Simulation summary

Crystal & Case & Theory & Remark & C$_Q$(⁴⁷Ti) [MHz] \\
\hline
rutile titanium(IV) oxide & F$_{\mathrm{O}}$ center, charge 0, spin 1/2, about Cs symmetry, nucleus: Ti with 6 O at 1.92 to 2.00 Å, 3.5 Å from the atom with the most spin & r²SCAN on HSE06 geometries & not checked against measurements & -12.4 \\